DFT results

formula & space group & case & method & average DOS within approximately ±0.2 eV of the Fermi level [states/eV per atom] & average electron speed at the Fermi level [10⁵ m/s] & strain-induced change in total energy [meV/atom] & mean in-plane stress (negative in compression) [GPa] \\
\hline
CoIr3 & No. 221 & (001)-plane biaxial strain: +1.2% & r2SCAN+rVV10 & 1.397 & 4.050 & 6.919 & 6.883 \\